Task: estimate the HSE06 on r2SCAN geometries result for an O atom (bonded to 3 In and 1 Zn; 3.82 Å from the defect) at interstitial H (charge -1; as a hydroxyl; nearest metals In at 2.5 Å, Zn at 2.6 Å, In at 2.6 Å, Ga at 2.8 Å and Zn at 2.8 Å) in amorphous InGaZnO4 (cooled at 3 K/ps) (remark: such values missed their lab check; a learned potential made the glass; it may ionize in a larger cell; metals trap two of the electrons, and in HSE06 such forms are almost never as stable as charge +1).
Answer: quadrupole coupling C_Q of ¹⁷O 2.24 MHz